## ZrSSe, nanosheet
LDA results
CBM depth below vacuum: 5.44 eV

## GaZr₂Hf (Fm-3m)
GGA-PBE results
enthalpy of formation: -0.11 eV per atom

## Ru₂LaLiO₆ (P4/mmm), at 5 GPa
GGA-PBE results
remark: doubtful
electron spin polarization in an energy window around E_F: 10.54 %
maximum local spin moment: 0.326 Bohr magnetons

## wurtzite SiGe (P63mc)
MACE-MPA-0 (machine-learned potential) results
K_0: 77 GPa

## ZnMg₂O₃ (P-3m1), -1% uniaxial strain along [0001]
PBEsol+D3(BJ) results
V/N: 9.2 Å^3/atom

## Nb₂CS (P6₃/mmc), on the lattice of Zr2CS
rSCAN results
average DOS within approximately ±0.2 eV of the Fermi level: 0.452 states/eV per atom

## Al₃ScO₆ (P-3m1), -2% biaxial strain in the (0001) plane
rigid-ion Morse (force field) results
V/N: 9.3 Å^3/atom

## Li₃Te₄TaO₁₂ (P1)
GGA-PBE results
distance from Li to its farthest first-shell neighbor: 2.058 Å

## Pt₃SSe₃Te₂ (P3m1), +1.5% biaxial strain in the (0001) plane
LDA results
remark: doubtful
average DOS within approximately ±0.2 eV of the Fermi level: 0.310 states/eV per atom

## GaInNSb (Pmm2)
MACE-MPA-0 (machine-learned potential) results
remark: doubtful: it relaxed to a cell whose proportions differ from the given one's by over 8%
lowest zone-center optical phonon frequency (negative if imaginary): 68.74 cm-1

## AlVC2 (P3m1), +1% uniaxial strain along [0001]
GGA-PBEsol results
unit cell dimension a: 3.339 Å
cell parameter along the c axis: 13.05 Å
theoretical density: 4.031 g/cm³
nearest-neighbor distance averaged over all atoms: 1.962 Å
shortest C–neighbor distance in the first coordination shell: 1.900 Å
distance from C to its farthest first-shell neighbor: 2.185 Å

## Zn₃AuSbO₆ (R-3c)
GGA-PBEsol results
enthalpy of formation: -0.98 eV per atom

## YGaN2 (P3m1), -2.4% biaxial strain in the (0001) plane
GGA-PBEsol results
unit cell dimension a: 3.435 Å
cell parameter along the c axis: 5.593 Å
theoretical density: 5.421 g/cm³
nearest-neighbor distance averaged over all atoms: 2.010 Å
shortest Y–neighbor distance in the first coordination shell: 2.145 Å
distance from Y to its farthest first-shell neighbor: 2.306 Å

## Ga2PAs (P3m1), +1.5% biaxial strain in the (0001) plane
GGA-PBEsol results
theoretical E_g: 0.61 eV
measured: unstrained GaP0.5As0.5 (alloy, F-43m): band gap 2.05 eV

## RbYOSe (Pmm2), on the lattice of RbLaOSe
MACE-MPA-0 (machine-learned potential) results
shear modulus (VRH average): 14.10 GPa
polycrystalline Young's modulus (Hill): 35.61 GPa
Poisson's ratio ν_H in the Hill approximation: 0.263
longitudinal wave speed c_L in a polycrystal: 3.598 km/s
transverse sound velocity v_t of the polycrystalline aggregate: 2.041 km/s
Debye temperature from elastic constants: 210.6 K

## ZrBr₄ (P2/c), +1.5% biaxial strain in the (001) plane
rev-vdW-DF2 results
remark: doubtful
hole effective mass m_h* harmonically averaged over directions: 1.151 m_e